First-principles data

Compound & Case & Functional & Remark & Result \\
\hline
ScNi$_{2}$ contact on GaN(10$\bar{1}$0) & - & r²SCAN with HSE06 band edges & this method failed its lab check & electron barrier 1.08 eV; hole barrier 2.07 eV \\
Cd(10$\bar{1}$0)/ML Sb$_{2}$Te$_{3}$ junction & - & r²SCAN+rVV10 with HSE06 band edges & this method failed a lab check: a barrier's change between two contacts, against spectra & electron barrier -0.238 eV; hole barrier 0.972 eV \\
HfCo$_{2}$ contact on AlGaN$_{2}$(10$\bar{1}$0) & - & r²SCAN with HSE06 band edges & this method failed its lab check & electron barrier 1.72 eV; hole barrier 2.46 eV \\
Pd contact on InAlAs$_{2}$(001) & - & r²SCAN with HSE06 band edges & this method failed a lab check: a barrier's change between two contacts on one III–V crystal; this method failed a lab check: a barrier's change between two nitrides or other such compounds on Si or Ge & electron barrier 0.60 eV; hole barrier 0.76 eV \\
VZn$_{3}$ contact on AlN(0001) & - & r²SCAN with HSE06 band edges & this method failed its lab check & electron barrier 2.60 eV; hole barrier 3.01 eV \\
V$_{3}$Sb(110) [Pm$\bar{3}$n] on top of CdS(110) [F$\bar{4}$3m] & - & r²SCAN+rVV10 with HSE06 band edges & this method failed a lab check: a barrier's change between two metals on one substrate & electron barrier 0.38 eV; hole barrier 1.73 eV \\
ScNi$_{2}$(100) [Fd$\bar{3}$m] on top of ScAlCO(01$\bar{1}$2) [R$\bar{3}$m] & - & r²SCAN+rVV10 with HSE06 band edges & this method failed a lab check: a barrier's change between two metals on one substrate & electron barrier 0.50 eV; hole barrier 0.67 eV \\
Co(0001) on AlN(10−10) (wurtzite structure) & - & r²SCAN+rVV10 with HSE06 band edges & - & electron barrier 3.02 eV \\
Pm-3n Nb3Te(111) on Pmn21 Cu2MgSiS4(010) & - & r²SCAN+rVV10 with HSE06 band edges & this method failed a lab check: a barrier's change between two metals on one substrate & electron barrier 1.45 eV; hole barrier 1.66 eV \\
MoB(001) [I4$_{1}$/amd] on top of Sr$_{3}$SiO(010) [Pnma] & - & r²SCAN+rVV10 with HSE06 band edges & this method failed a lab check: a barrier's change between two metals on one substrate & electron barrier 0.95 eV; hole barrier -0.27 eV \\
Be(0001) [P6$_{3}$/mmc] on top of CdS(110) [F$\bar{4}$3m] & - & r²SCAN+rVV10 with HSE06 band edges & this method failed a lab check: a barrier's change between two metals on one substrate & electron barrier -0.18 eV; hole barrier 2.29 eV \\
As_Si at the Mo(110)/4H-SiC(0001) interface & 1.22×10¹⁴/cm² & HSE06 & the cell has a built-in field; a lone dopant may differ; an idealized interface; the same calculation in r2SCAN failed its lab check on Si and Ge & electron barrier 1.88 eV; hole barrier 1.26 eV \\
P213 CoSi(111) on I41/a BaAu2O4(100) & - & r²SCAN+rVV10 with HSE06 band edges & this method failed a lab check: a barrier's change between two metals on one substrate & electron barrier 1.96 eV; hole barrier 1.04 eV \\
boron replacing silicon at the interface between Pt$_{2}$Si(001) and Si(001) & 1.69×10¹⁴/cm² & HSE06 & an idealized interface; the same calculation in r2SCAN failed its lab check & electron barrier 1.00 eV; hole barrier 0.15 eV \\
Si$_{0.8}$Hf$_{0.2}$O$_{2}$/InGaAs$_{2}$ & - & r²SCAN with hybrid band edges & a learned potential made the glass; this method failed its lab check & electron barrier 4.551 eV; hole barrier 3.884 eV \\
VSn$_{2}$ contact on 4H-SiC(0001) & - & r²SCAN with HSE06 band edges & this method failed its lab check & electron barrier 1.26 eV; hole barrier 1.88 eV \\